Computed values

wurtzite CoO(0001) with 5.7 bridging OH per nm² (a model of cobalt's native oxide), carrying the product of Mo(CO)6 → Mo(CO)5* + CO, H2 adsorbed, 1.40 nm² cell | transition-state theory on rev-vdW-DF2//r2SCAN+rVV10 (remark: not checked against measurements; this method nearly closes the oxide's gap) | log10 of the first-order rate constant for molecular desorption in s⁻¹ at 450 °C: 13.2
H/Si(100)-(2×1) at one H per dimer atom, tetraisopropoxohafnium adsorbed, 2.36 nm² supercell | transition-state theory on HSE06-D3(BJ)//r2SCAN+rVV10 (remark: not checked against measurements) | log10 of the first-order rate constant for molecular desorption in s⁻¹ at 150 °C: 9.3 | log10 of the first-order rate constant for molecular desorption in s⁻¹ at 250 °C: 11.3 | log10 of the first-order rate constant for molecular desorption in s⁻¹ at 350 °C: 12.6
bare copper(111), H2 adsorbed on a full inhibitor layer of thiophene (bound by thiophene → C4H3S* + ½ H2; 4.7 per nm²), 1.48 nm² supercell | transition-state theory on optB88-vdW//r2SCAN+rVV10 (remark: r2SCAN+rVV10 missed its lab check on layers' densities and losses) | log10 of the first-order rate constant for molecular desorption in s⁻¹ at 150 °C: 12.5 | log10 of the first-order rate constant for molecular desorption in s⁻¹ at 250 °C: 12.5 | log10 of the first-order rate constant for molecular desorption in s⁻¹ at 350 °C: 12.4 | log10 of the first-order rate constant for molecular desorption in s⁻¹ at 450 °C: 12.4
bare rhodium(111), tetrakis(dimethylamido)hafnium adsorbed on a full inhibitor layer of butanethiol (bound by BuSH → C4H9S* + ½ H2; 7.0 per nm²), less one molecule per cell,, 0.99 nm² supercell | transition-state theory on r2SCAN+rVV10 (remark: not checked against measurements; r2SCAN+rVV10's magnetism here may be an artefact; the reference layer relaxed to a lower form; with estimated vibrations) | log10 of the first-order rate constant for molecular desorption in s⁻¹ at 150 °C: 12.8
hydroxylated (0001) surface of wurtzite ZnO with 5.6 bridging OH groups per nm², bis(ethylcyclopentadienyl)ruthenium adsorbed on a full inhibitor layer of butanethiol (bound by BuSH + OH* → C4H9S* + H2O; 5.5 per nm²), 1.44 nm² supercell | transition-state theory on optB88-vdW//r2SCAN+rVV10 (remark: not checked against measurements; the polar slab has an unscreened field; with estimated vibrations) | log10 of the first-order rate constant for molecular desorption in s⁻¹ at 150 °C: 11.7 | log10 of the first-order rate constant for molecular desorption in s⁻¹ at 250 °C: 13.0
amorphous WO3 with 4.1 OH/nm² (model of the native oxide on W), tricarbonyl(trimethylenemethane)ruthenium adsorbed on a full inhibitor layer of 3-hexyne (bound by hexyne + H* → C6H11*; 2.7 per nm²), 1.46 nm² supercell | transition-state theory on rev-vdW-DF2//r2SCAN+rVV10 (remark: not checked against measurements; one patch of a glass that a learned potential made; with estimated vibrations) | log10 of the first-order rate constant for molecular desorption in s⁻¹ at 150 °C: 12.0
a-SiO2 (4.1 OH/nm²), HfCl4 adsorbed on a full inhibitor layer of bis(dimethylamino)dimethylsilane (bound by SiMe2(NMe2)2 + H* → SiC4H12N* + C2H7N; 2.1 per nm²), 1.45 nm² supercell | transition-state theory on ωB97M-V//r2SCAN+rVV10 (remark: not checked against measurements; one patch of a glass that a learned potential made; the slab has a lower form; with estimated vibrations) | log10 of the first-order rate constant for molecular desorption in s⁻¹ at 150 °C: 1.6
β-Si3N4(0001) (surface coverage per nm²: 6.0 Cl, 6.0 NH), tricarbonyl(2,3-dimethylbutadiene)ruthenium adsorbed, 1.50 nm² supercell | transition-state theory on HSE06-D3(BJ)//r2SCAN+rVV10 (remark: not checked against measurements) | log10 of the first-order rate constant for molecular desorption in s⁻¹ at 150 °C: 12.8
a-HfO2 (6.7 OH/nm²), tetrakis(dimethylamido)hafnium adsorbed on a full inhibitor layer of isopropanol (bound by iPrOH + OH* → C3H7O* + H2O; 5.0 per nm²), 1.19 nm² supercell | transition-state theory on r2SCAN+rVV10 (remark: not checked against measurements; one patch of a glass that a learned potential made; with estimated vibrations) | log10 of the first-order rate constant for molecular desorption in s⁻¹ at 150 °C: 11.6
bare tungsten(110), H2 adsorbed on a full inhibitor layer of benzenethiol (bound by PhSH → C6H5S* + ½ H2; 2.0 per nm²), 1.48 nm² supercell | transition-state theory on optB88-vdW//r2SCAN+rVV10 (remark: r2SCAN+rVV10 missed its lab check on layers' densities and losses) | log10 of the first-order rate constant for molecular desorption in s⁻¹ at 150 °C: 12.5 | log10 of the first-order rate constant for molecular desorption in s⁻¹ at 250 °C: 12.5 | log10 of the first-order rate constant for molecular desorption in s⁻¹ at 350 °C: 12.4 | log10 of the first-order rate constant for molecular desorption in s⁻¹ at 450 °C: 12.4
bare cobalt(0001), tetrakis(dimethylamido)hafnium adsorbed on a full inhibitor layer of butylphosphonic acid (bound by BuPO3H2 → PC4H10O3* + ½ H2; 5.4 per nm²), 1.47 nm² supercell | transition-state theory on optB88-vdW//r2SCAN+rVV10 (remark: not checked against measurements; with estimated vibrations) | log10 of the first-order rate constant for molecular desorption in s⁻¹ at 150 °C: 11.2 | log10 of the first-order rate constant for molecular desorption in s⁻¹ at 250 °C: 12.7
amorphous TiO2 with 4.1 OH per nm², carrying the product of O-H* + Mo(NMe2)4 → O-Mo(NMe2)3* + HNMe2, H2 adsorbed, 1.46 nm² cell | transition-state theory on optB88-vdW//r2SCAN+rVV10 (remark: not checked against measurements; one patch of a glass that a learned potential made; the precursor's own reaction is doubtful) | log10 of the first-order rate constant for molecular desorption in s⁻¹ at 150 °C: 12.6 | log10 of the first-order rate constant for molecular desorption in s⁻¹ at 250 °C: 12.6 | log10 of the first-order rate constant for molecular desorption in s⁻¹ at 350 °C: 12.5 | log10 of the first-order rate constant for molecular desorption in s⁻¹ at 450 °C: 12.5
AlN(0001) with θ(NH2) = 0.75 and θ(NH3) = 0.25 on top-layer Al, holding the chemisorbed fragment from N-H* + MoOF4 → N-MoOF3* + HF, H2 adsorbed, 1.00 nm² supercell | transition-state theory on optB88-vdW//r2SCAN+rVV10 (remark: not checked against measurements; the polar slab has an unscreened field; the precursor's own reaction is doubtful; the reference surface relaxed to a lower form) | log10 of the first-order rate constant for molecular desorption in s⁻¹ at 350 °C: 13.1 | log10 of the first-order rate constant for molecular desorption in s⁻¹ at 450 °C: 13.0
a-Al2O3 (7.2 OH/nm²), (cyclopentadienyl)indium adsorbed on a full inhibitor layer of aniline (bound by aniline + OH* → C6H6N* + H2O; 4.5 per nm²), less one molecule per cell,, 1.11 nm² supercell | transition-state theory on rev-vdW-DF2//r2SCAN+rVV10 (remark: not checked against measurements; one patch of a glass that a learned potential made; the slab has a lower form; with estimated vibrations) | log10 of the first-order rate constant for molecular desorption in s⁻¹ at 150 °C: 12.8
amorphous MoO3, OH coverage 4.1 nm⁻² (native MoOx model), tricarbonyl(trimethylenemethane)ruthenium adsorbed on a full inhibitor layer of ethanol (bound by EtOH + OH* → C2H5O* + H2O; 3.4 per nm²), 1.46 nm² supercell | transition-state theory on rev-vdW-DF2//r2SCAN+rVV10 (remark: not checked against measurements; one patch of a glass that a learned potential made; with estimated vibrations) | log10 of the first-order rate constant for molecular desorption in s⁻¹ at 150 °C: 12.1
bare Ru(0001), bis(ethylcyclopentadienyl)ruthenium adsorbed on a full inhibitor layer of 1-octanethiol (bound by OctSH → C8H17S* + ½ H2; 5.7 per nm²), less one molecule per cell,, 1.57 nm² cell | transition-state theory on optB88-vdW//r2SCAN+rVV10 (remark: not checked against measurements; the reference layer relaxed to a lower form; with estimated vibrations) | log10 of the first-order rate constant for molecular desorption in s⁻¹ at 150 °C: 10.7 | log10 of the first-order rate constant for molecular desorption in s⁻¹ at 250 °C: 12.2